At the r2SCAN level, the (001) surface of CoGe in Pnma (6.0 Å film) shows an electronic density of states near the Fermi level (within about 0.2 eV) of 0.665 states/eV per atom. According to HSE06, the (100) surface of Y5SiSe5 in C2/m (12.1 Å film) (remark: doubtful) has a vacuum work function of 3.2 eV. At the PET-MAD-S 1.6 (machine-learned potential) level, the (10-10) facet of Cs4BeP2 in R-3m (d_slab = 5.2 Å) shows an E_surf of 0.2 J/m^2. At the r2SCAN level, Sn_Ga (9-fold site) in Hf3Co2Ga4 in P-6 (25% Sn-doped) shows an electronic density of states near the Fermi level (within about 0.4 eV) of 0.365 states/eV per atom. According to SOGGA, dicesium uranium hexabromide in Fm-3m has a highest spin magnetic moment among all atomic sites of 2.087 μ_B. At the r2SCAN level, BaAg2SnS2Se2 in C2 shows a formation energy of -0.9 eV atom⁻¹. At the r2SCAN level, RbCdBiBr5Cl in P1 (remark: doubtful) shows a hole effective mass (harmonic mean over directions) of 5.630 m_e. At the TM level, Sn_Mg in Mg2YPt9 in P4/mmm (1-in-4 replacement) (remark: doubtful: it includes the strain energy of another functional's geometry) shows an energy of substitution of 0.0 eV.